Simulation summary

We ran r2SCAN meta-GGA on AgZnF3 in Cmcm and found that its m_e* along b is 0.47 m_0, its electron m* (∥ c) is 0.48 m_0 and its a-axis electron effective mass is 0.52 m_0.

When MgV4O4(PO4)4 in P-1 is calculated with r2SCAN+U, the electron effective mass at 24° from the normal to the bc plane is 3.0 m_0, the m_e* at 15° from b is 8.3 m_0 and the electron effective mass m_e* at 15° from the (001) normal is 38 m_0.

When PmLuSe3 in Cmcm is calculated with r2SCAN+rVV10, the a-axis electron effective mass is 0.37 m_0, the electron m* (∥ c) is 0.64 m_0 and the m_e* along b is 0.85 m_0.

We ran r2SCAN meta-GGA on cesium perrhenate in Pnma and found that its m_e* along b is 4.2 m_0, its electron m* (∥ c) is 10 m_0 and its a-axis electron effective mass is 13 m_0.

We ran r2SCAN meta-GGA on BiRuO4 in Pc and found that its effective mass m_n* for electrons 14° away from the c axis is 1.3 m_0, its m_e* along b is 2.3 m_0 and its electron effective mass at 14° from the normal to the bc plane is 4.4 m_0.

We ran r2SCAN meta-GGA on SrCuTeO6 in P312 and found that its in-plane (ab) electron effective mass is 5.8 m_0 and its electron m* (∥ c) is 20 m_0.

We ran r2SCAN meta-GGA on NaBe2AsH2 in P21/m and found that its effective mass m_n* for electrons 10° away from the c axis is 0.50 m_0, its m_e* along b is 0.65 m_0 and its electron effective mass at 10° from the normal to the bc plane is 2.6 m_0.

We ran r2SCAN+rVV10 on K4CeY3Te8 in R-3m and found that its in-plane (ab) electron effective mass is 1.9 m_0 and its electron m* (∥ c) is 2.9 m_0.

When Li2ScCl5 in Cmcm is calculated with r2SCAN meta-GGA, the a-axis electron effective mass is 1.1 m_0, the m_e* along b is 4.7 m_0 and the electron m* (∥ c) is 16 m_0.

When Ba2CaSe3 in Fddd is calculated with r2SCAN+rVV10, the m_e* along b is 0.40 m_0, the a-axis electron effective mass is 0.44 m_0 and the electron m* (∥ c) is 0.46 m_0.

When C12H14N2NiO8 in P-1 is calculated with r2SCAN+rVV10, the effective mass m_n* for electrons 16° away from the c axis is 2.5 m_0, the electron effective mass at 17° from the normal to the bc plane is 6.5 m_0 and the effective mass of electrons (2° from the normal to the a–c plane) is 31 m_0.

We ran r2SCAN meta-GGA on Rb2MnSc2S6 in C2/m and found that its m_e* along b is 2.4 m_0, its electron effective mass at 8° from the normal to the bc plane is 3.9 m_0 and its effective mass m_n* for electrons 8° away from the c axis is 8.8 m_0.